Calculated properties

r2SCAN+rVV10 run on a shorted capacitor of tetragonal (P4mm) BaTiO3 (001) between Pt(001) electrodes, 17 cation planes thick, ending in BaO, fcc Pt strained to fit the film, abrupt single-domain model, with Sr in place of all the outermost cations at its top interface, polarized away from the top interface, at the interface that the polarization points toward (remark: not checked against measurements) finished: surface density of contacts between the film's Ba and the electrode's Pt = 31.8 per nm², shortest contact distance between film Ba and electrode Pt atoms = 3.17 Å, average length of interfacial contacts between Ba atoms of the film and Pt atoms of the electrode = 4.00 Å